Simulation summary

Formula  Symmetry  Method  D(E) averaged from about 0.4 eV below to about 0.4 eV above E_F [states/eV per atom]
La5PSe4  I4/mmm  HSE06  0.417